First-principles data

When the (110) face of GaP (film 5.8 angstroms in thickness) is calculated with HSE06@PBE, the VBM depth below vacuum is 5.86 eV. As measured, it has an ionisation energy of 5.98 eV (single crystal, (110) face, 1x1 surface).

We ran DFT-PBEsol on the (10$\bar{1}$0) face of TiMoN$_2$ (P$\bar{3}$m1) (film 9.8 angstroms in thickness) and found that its mean density of states in a window of roughly ±0.2 eV centred on E$_F$ is 0.469 states/eV per atom.

We ran RPBE+D3 on the (110) face of zinc-blende CdO (film 5.5 angstroms in thickness) and found that its electron affinity is 4.54 eV.

We ran MACE-MPA-0 (machine-learned potential) on a V$_{\mathrm{Sb}}$[0] center (site 3 of 3) in BiSb$_3$SeTe$_5$ (Cm) (30-atom cell, chemical potentials of the pure elements) (remark: doubtful: it includes the strain energy of another functional's geometry) and found that its defect formation enthalpy ΔH$_f$ is 1.03 eV.

When the (11$\bar{2}$0) face of In$_2$AlSb$_3$ (P3m1) (film 4.5 angstroms in thickness) is calculated with DFT-PBE, the VBM depth below vacuum is 4.72 eV.

We ran PET-OMat-S (machine-learned potential) on the (11-20) surface of InGa2Sb3 (P3m1) (6.6 Å film) and found that its γ$_{surf}$ is 0.40 J/m^2.

We ran DFT-PBE on InGaAlN$_3$ (Cm) and found that its lattice parameter along the a axis is 12.23 Å, its cell parameter along the b axis is 3.294 Å, its c-axis length is 7.855 Å, its volumetric mass density is 5.514 g/cm^3, its mean distance to the closest neighbouring atom is 1.958 Å and its β (conventional cell) is 105.1 deg.

When C substituting for N (next to 2 Sc and 4 Y) in YScN2 (C2/m) (6.25% C) is calculated with DFT-PBEsol, the lattice parameter along the a axis is 10.96 Å, the cell parameter along the b axis is 3.313 Å, the c-axis length is 5.758 Å, the avg. dopant–NN distance (6 neighbors) is 2.382 Å and the change in average atomic volume is 0.643 %.

When alpha-PbO (P4/nmm) is calculated with DFT (r2SCAN) (remark: doubtful: it includes the strain energy of another functional's geometry), the heat of formation is -1.33 eV/atom. Experiment gives PbO (P4/nmm) a formation enthalpy of -217.3 kJ/mol (litharge, 298 K).

We ran r2SCAN+rVV10 on a 2D form of ZrPI (P3m1) (2 layers thick) (remark: doubtful) and found that its VBM depth below vacuum is 6.85 eV.

We ran DFT-PBEsol on the (110) surface of GaAlN2 (P4/mmm) (6.2 Å film) and found that its γ$_{surf}$ is 1.25 J/m^2.

We ran rVV10 on the (110) face of TaNbRu$_2$ (P4/mmm) (film 10.7 angstroms in thickness) and found that its vacuum work function is 4.78 eV.

When a V$_{\mathrm{In}}$[0] center (11-fold site) in Ni$_2$In$_3$ (P$\bar{3}$m1) (supercell size: 30 atoms, chemical potential limit: Ni-rich) is calculated with DFT-PBEsol (remark: doubtful), the defect formation enthalpy ΔH$_f$ is 1.33 eV.

When a neutral Si vacancy (site 2 of 2) in Pd2Si (P31m) (27-atom cell) is calculated with DFT (LDA), the mean density of states in a window of roughly ±0.4 eV centred on E$_F$ is 0.351 states/eV per atom.

We ran DFT (r2SCAN) on Ge substituting for P (site 5 of 5) in Ga6P5As (P3m1) (20% Ge) and found that its lattice parameter along the a axis is 3.864 Å, its c-axis length is 19.55 Å, its avg. dopant–NN distance (4 neighbors) is 2.482 Å and its change in average atomic volume is 2.012 %.

When the (110) face of CdIn (P4/nmm) (film 6.7 angstroms in thickness) is calculated with PBE+D3 (remark: doubtful: it includes the strain energy of another functional's geometry), the γ$_{surf}$ is 0.59 J/m^2.